DFT results

Q: What does DFT (r2SCAN) give for Sc₃PS₂ in Immm?
A: The ΔHf is -2.02 eV per atom.

Q: What does hybrid DFT (HSE06) give for indium sulfide (In₂S₃) in Imm2?
A: The ΔHf is -0.65 eV per atom.
In the lab, In2S3 (I41/amd) shows a formation enthalpy of -355.8 kJ/mol, or -0.7375 eV/atom (298 K).

Q: What does r2SCAN+rVV10 give for TiV6Mo5 in Cmmm?
A: The ΔHf is -0.10 eV per atom.

Q: What does AMSET without the carriers' screening of phonons (r2SCAN's bands fitted to HSE06's, with spin-orbit coupling) give for AlSiCN in Pmn21 (temperature: 600, bands: hse06, carriers: holes, doping: 19)?
A: The AMSET hole drift mobility at T = 600 K is 38 cm²/(V s), the hole mobility μh at 600 K along the second-highest-mobility axis (AMSET) is 24 cm²/(V s), the relative contribution of polar optical phonons to hole scattering in the pure crystal at 600 K is 85 %, the hole POP scattering rate at 600 K (undoped crystal) is 56.1 per ps, the hole mobility at p = 10¹⁹ cm⁻³ and 600 K (AMSET) is 21 cm²/(V s) and the p-type conductivity at p = 10¹⁹ cm⁻³ and 600 K (AMSET) is 34 S/cm.

Task: estimate the DFT (r2SCAN) result for Sr₂P₂S₆(011) surface in P2₁/c.
Answer: E_surf 0.28 J/m^2

Task: estimate the Boltzmann equation in r2SCAN result for cerium hafnium oxide (CeHf₇O₁₆) in P1.
Answer: fractional contribution of intermode tunnelling to κph at T = 300 K from the phonon Boltzmann equation in r2SCAN 10.88 %, max-to-min anisotropy ratio of the phonon thermal conductivity at 300 K from r²SCAN BTE calculations 1.20, lattice thermal conductivity along the least conductive direction at 300 K (r2SCAN) 5.38 W/(m·K), mean ratio of phonon line width to phonon frequency at 300 K (DFT-BTE, r2SCAN) 2.06 % and mean κ_lat at T = 300 K obtained by solving the phonon Boltzmann equation with r2SCAN force constants 5.90 W/(m·K)

Q: What does DFT (r2SCAN) give for ScAu₄In intermetallic in F-43m?
A: The ΔHf is -0.32 eV per atom.

Q: What does DFT (r2SCAN) give for rubidium gold antimonide (Rb₃Au₃Sb₂) in R-3m?
A: The shear modulus of elasticity is 8 GPa and the elastic modulus is 21 GPa.